First-principles data

Li2ZnGeS4 in Pc by r2SCAN meta-GGA => elastic constant (C44) 24.7 GPa, elastic constant (C55) 23.1 GPa, elastic constant (C66) 17.9 GPa, elastic constant (C15) -0.1 GPa, elastic constant (C25) -0.3 GPa, elastic constant (C35) 0.8 GPa
AgSn3Se4 in Cmmm by r²SCAN+rVV10 => shear modulus 22.9 GPa, Young's modulus 61.3 GPa, Poisson ratio 0.34, density 6.55 g/cm³, hydrostatic bulk modulus 62.5 GPa, universal anisotropy index 1.2
KPuMo2O8 in P-3m1 by r2SCAN meta-GGA => site moments (Pu) 4.33 μB
NbZnAl2 in P4/mmm by r2SCAN meta-GGA => interband ε2 (0.5 eV) 20, interband ε2 (0.75 eV) 22, interband ε2 (1 eV) 18, interband ε2 (1.25 eV) 20, interband ε2 (1.5 eV) 20, interband ε2 (2 eV) 12
Y4Au2In5 in P2/m by r2SCAN meta-GGA => elastic constant (C11) 121 GPa, elastic constant (C12) 41.9 GPa, elastic constant (C13) 54.5 GPa, elastic constant (C22) 77.5 GPa, elastic constant (C23) 59.5 GPa, elastic constant (C33) 122 GPa
La2In8Sn in P4/mmm by r2SCAN meta-GGA => volume 28 Å³/atom
strontium mononitride in C2/m by r2SCAN meta-GGA => net moment 0.0 μB/atom
Ba2In7Ga in P-4m2 by r2SCAN meta-GGA => quadrupole coupling size (Ga) 26.8 MHz, highest NQR line (Ga) 13.4 MHz